When a Zn atom (bonded to 4 O; 3.30 Å from the defect) at interstitial H (charge -1; as H on metal; nearest metals Zn at 1.6 Å, Zn at 1.9 Å, Zn at 2.1 Å, Zn at 3.0 Å and Zn at 3.1 Å) in a-In-Zn-O (cation ratio In:Zn = 1:5) is calculated with HSE06 on r²SCAN geometries (remark: such values missed their lab check; a learned potential made the glass; usually not the lowest form at this charge), the ⁶⁷Zn C_Q is -22.6 MHz. We ran HSE06 on r²SCAN geometries on a Zn atom (bonded to 4 O at 1.93 to 2.00 Å) in amorphous 2:1:2 indium-gallium-zinc oxide (sample 6, generated by quenching, no defect introduced) (remark: such values missed their lab check; a learned potential made the glass) and found that its ⁶⁷Zn C_Q is 11.1 MHz. When a Zn atom (bonded to 4 O at 1.93 to 1.97 Å) in amorphous In-Ga-Zn oxide (In:Ga:Zn = 1:3:6) (defect-free, quenched sample 7) is calculated with r2SCAN (remark: such values missed their lab check; a learned potential made the glass), the ⁶⁷Zn C_Q is 9.9 MHz and the ηQ is 0.27. When a Zn atom (bonded to 4 O at 1.96 to 2.04 Å) in a-Ga-Zn-O (cation ratio Ga:Zn = 1:2) (sample 5, generated by quenching, no defect introduced) is calculated with r2SCAN (remark: such values missed their lab check; a learned potential made the glass), the ⁶⁷Zn C_Q is 23.5 MHz and the ηQ is 0.23. When a Zn atom (bonded to 4 O; 3.36 Å from the defect) at an O vacancy with one H 4.0 Å away (charge -1; as H on metal; the missing O was bonded to 2 In and 1 Ga; the metals nearest to the vacant site are Zn at 1.7 Å, In at 2.0 Å, In at 2.5 Å, Zn at 3.0 Å and Ga at 3.5 Å) in amorphous InGaZnO4 generated with a cooling rate of 270 K/ps is calculated with r2SCAN (remark: such values missed their lab check; a learned potential made the glass; it may ionize in a larger cell; metals trap two of the electrons, and in HSE06 such forms are almost never as stable as charge +1), the ⁶⁷Zn C_Q is 24.3 MHz and the ηQ is 0.55. When a Zn atom (neighbours O at 1.89, 1.95 and 1.99 Å; H at 1.76 Å; nearest metal Zn at 2.77 Å; 1.76 Å from the defect) at an O vacancy with one H 3.6 Å away (charge -1; as H on metal; the missing O was bonded to 2 In and 1 Zn; the metals nearest to the vacant site are In at 1.6 Å, In at 2.1 Å, In at 2.2 Å, Zn at 2.6 Å and Zn at 3.1 Å) in amorphous 3:1:1 indium-gallium-zinc oxide is calculated with LAK on r²SCAN geometries (remark: such values missed their lab check; a learned potential made the glass; it may ionize in a larger cell; metals trap two of the electrons, and in HSE06 such forms are almost never as stable as charge +1), the ⁶⁷Zn C_Q is -24.3 MHz and the ηQ is 0.84. We ran LAK on r²SCAN geometries on a Zn atom (bonded to 4 O; 3.03 Å from the defect) at an O vacancy holding one H (charge -1; as H on metal; the missing O was bonded to 1 In, 1 Ga and 2 Zn; nearest metals Ga at 1.5 Å, Zn at 1.9 Å, In at 2.0 Å, Zn at 2.7 Å and Zn at 2.8 Å) in amorphous In-Ga-Zn oxide (In:Ga:Zn = 5:1:6) (remark: such values missed their lab check; a learned potential made the glass; it may ionize in a larger cell; metals trap two of the electrons, and in HSE06 such forms are almost never as stable as charge +1) and found that its ⁶⁷Zn C_Q is -20.1 MHz. When a Zn atom (bonded to 4 O; 3.47 Å from the defect) at an O vacancy (charge +2; the missing O was bonded to 4 In; nearest metals In at 1.7 Å, In at 2.5 Å, In at 2.7 Å, In at 2.7 Å and Zn at 3.5 Å) in a-In-Zn-O (cation ratio In:Zn = 1:1) is calculated with r2SCAN (remark: such values missed their lab check; a learned potential made the glass; the structure isn't a minimum in HSE06), the ⁶⁷Zn C_Q is 14.0 MHz and the ηQ is 0.84. When a Zn atom (bonded to 4 O; 3.65 Å from the defect) at an O vacancy holding one H (charge +1; as H on metal; the missing O was bonded to 1 In and 2 Zn; nearest metals Zn at 1.8 Å, In at 2.0 Å, Zn at 2.6 Å, Zn at 3.4 Å and Zn at 3.4 Å) in amorphous 2:1:3 indium-gallium-zinc oxide is calculated with r2SCAN (remark: such values missed their lab check; a learned potential made the glass), the ⁶⁷Zn C_Q is -23.1 MHz and the ηQ is 0.67. When a Zn atom (bonded to 4 O at 1.91 to 2.06 Å) in a-In-Zn-O (cation ratio In:Zn = 1:3) (sample 5, generated by quenching, no defect introduced) is calculated with r2SCAN (remark: such values missed their lab check; a learned potential made the glass), the ⁶⁷Zn C_Q is 29.0 MHz and the ηQ is 0.66. We ran r2SCAN on a Zn atom (bonded to 4 O; to 5 O without the defect; 3.19 Å from the defect) at an O vacancy holding one H (charge +1; as H on metal; the missing O was bonded to 1 In and 2 Ga; nearest metals Ga at 1.6 Å, Ga at 2.8 Å, In at 2.8 Å, In at 2.9 Å and Zn at 3.2 Å) in amorphous 1:2:1 indium-gallium-zinc oxide (remark: such values missed their lab check; a learned potential made the glass) and found that its ⁶⁷Zn C_Q is 17.8 MHz and its ηQ is 0.71. We ran HSE06 on r²SCAN geometries on a Zn atom (bonded to 4 O; 3.46 Å from the defect) at interstitial H (charge -1; as a hydroxyl; nearest metals Ga at 2.4 Å, Zn at 2.6 Å, Zn at 2.7 Å, Zn at 2.8 Å and Zn at 2.8 Å) in amorphous Ga-Zn oxide (Ga:Zn = 1:5) (remark: such values missed their lab check; a learned potential made the glass; metals trap two of the electrons, and in HSE06 such forms are almost never as stable as charge +1; includes a lasting rearrangement of the glass) and found that its ⁶⁷Zn C_Q is -18.6 MHz. When a Zn atom (bonded to 4 O at 1.87 to 2.23 Å) in a-In-Zn-O (cation ratio In:Zn = 1:2) (sample 7, generated by quenching, no defect introduced) is calculated with r2SCAN (remark: such values missed their lab check; a learned potential made the glass; the sign means little, as η is near 1), the ⁶⁷Zn C_Q is -31.9 MHz and the ηQ is 0.91. We ran r2SCAN on a Zn atom (bonded to 4 O; 3.52 Å from the defect) at an O vacancy (charge +2; the missing O was bonded to 2 Ga and 1 Zn; nearest metals Zn at 2.2 Å, Ga at 2.7 Å, Ga at 3.3 Å, Ga at 3.5 Å and Zn at 3.5 Å) in a-Ga-Zn-O (cation ratio Ga:Zn = 2:1) (remark: such values missed their lab check; a learned potential made the glass) and found that its ⁶⁷Zn C_Q is -10.6 MHz and its ηQ is 0.75. We ran HSE06 on r²SCAN geometries on a Zn atom (bonded to 4 O; 3.80 Å from the defect) at an O vacancy (charge +2; the missing O was bonded to 1 Ga and 2 Zn; nearest metals Zn at 1.9 Å, Ga at 2.4 Å, Zn at 2.4 Å, Ga at 2.7 Å and Zn at 2.8 Å) in a-Ga-Zn-O (cation ratio Ga:Zn = 1:1) (remark: such values missed their lab check; a learned potential made the glass) and found that its ⁶⁷Zn C_Q is 23.3 MHz. We ran r2SCAN on a Zn atom (bonded to 4 O at 1.93 to 2.02 Å) in amorphous 5:1:3 indium-gallium-zinc oxide (sample 5, generated by quenching, no defect introduced) (remark: such values missed their lab check; a learned potential made the glass; the sign means little, as η is near 1) and found that its ⁶⁷Zn C_Q is -22.3 MHz and its ηQ is 0.96. When a Zn atom (bonded to 4 O at 1.91 to 2.11 Å) in a-Ga-Zn-O (cation ratio Ga:Zn = 5:1) (sample 7, generated by quenching, no defect introduced) is calculated with r2SCAN (remark: such values missed their lab check; a learned potential made the glass), the ⁶⁷Zn C_Q is -25.8 MHz and the ηQ is 0.78. When a Zn atom (bonded to 4 O; to 5 O without the defect; 2.07 Å from the defect) at an O vacancy with one H 3.4 Å away (charge -1; as H on metal; the missing O was bonded to 1 Ga and 2 Zn; the metals nearest to the vacant site are Zn at 1.6 Å, Zn at 1.7 Å, Zn at 2.1 Å, Zn at 2.2 Å and Zn at 3.3 Å) in amorphous In-Ga-Zn oxide (In:Ga:Zn = 1:1:4) is calculated with HSE06 on r²SCAN geometries (remark: such values missed their lab check; a learned potential made the glass; it may ionize in a larger cell; metals trap two of the electrons, and in HSE06 such forms are almost never as stable as charge +1; includes a lasting rearrangement of the glass), the ⁶⁷Zn C_Q is 33.4 MHz. When a Zn atom (bonded to 4 O; 2.02 Å from the defect) at an O vacancy (charge +2; the missing O was bonded to 1 In and 3 Zn; nearest metals Zn at 1.8 Å, Zn at 2.0 Å, In at 2.7 Å, Zn at 2.7 Å and In at 3.3 Å) in a-In-Zn-O (cation ratio In:Zn = 2:1) is calculated with LAK on r²SCAN geometries (remark: such values missed their lab check; a learned potential made the glass), the ⁶⁷Zn C_Q is 27.4 MHz. When a Zn atom (bonded to 4 O at 1.91 to 2.12 Å) in amorphous In-Ga-Zn oxide (In:Ga:Zn = 1:3:2) (defect-free, quenched sample 6) is calculated with r2SCAN (remark: such values missed their lab check; a learned potential made the glass), the ⁶⁷Zn C_Q is 22.6 MHz and the ηQ is 0.77. We ran r2SCAN on a Zn atom (bonded to 3 O; to 4 O without the defect; 2.26 Å from the defect) at an O vacancy (charge 0; the missing O was bonded to 1 Ga and 3 Zn; nearest metals Ga at 1.4 Å, Zn at 1.7 Å, Zn at 1.7 Å, Zn at 2.3 Å and Zn at 3.3 Å) in amorphous 1:1:2 indium-gallium-zinc oxide (remark: such values missed their lab check; a learned potential made the glass) and found that its ⁶⁷Zn C_Q is 44.1 MHz and its ηQ is 0.56. We ran r2SCAN on a Zn atom (bonded to 4 O; 3.48 Å from the defect) at an O vacancy holding one H (charge -1; as H on metal; the missing O was bonded to 3 In; nearest metals In at 1.9 Å, In at 2.0 Å, In at 3.4 Å, In at 3.5 Å and Zn at 3.5 Å) in amorphous In-Zn oxide (In:Zn = 5:1) (remark: such values missed their lab check; a learned potential made the glass; it may ionize in a larger cell; metals trap two of the electrons, and in HSE06 such forms are almost never as stable as charge +1) and found that its ⁶⁷Zn C_Q is 24.5 MHz and its ηQ is 0.84. We ran r2SCAN on a Zn atom (neighbours O at 1.92, 1.92, 2.03 and 2.23 Å; nearest metal In at 3.08 Å; 2.61 Å from the defect) at an O vacancy (charge +2; the missing O was bonded to 1 In, 1 Ga and 2 Zn; nearest metals In at 2.2 Å, Zn at 2.3 Å, Ga at 2.5 Å, Zn at 2.6 Å and In at 3.6 Å) in amorphous In-Ga-Zn oxide (In:Ga:Zn = 3:2:1) (remark: such values missed their lab check; a learned potential made the glass; includes a lasting rearrangement of the glass) and found that its ⁶⁷Zn C_Q is 43.0 MHz and its ηQ is 0.71. When a Zn atom (bonded to 4 O; 3.86 Å from the defect) at an O vacancy (charge +2; the missing O was bonded to 1 In, 1 Ga and 1 Zn; nearest metals Ga at 2.4 Å, Zn at 2.6 Å, In at 2.6 Å, Ga at 2.8 Å and Ga at 2.9 Å) in amorphous 1:4:1 indium-gallium-zinc oxide is calculated with r2SCAN (remark: such values missed their lab check; a learned potential made the glass), the ⁶⁷Zn C_Q is 42.4 MHz and the ηQ is 0.44.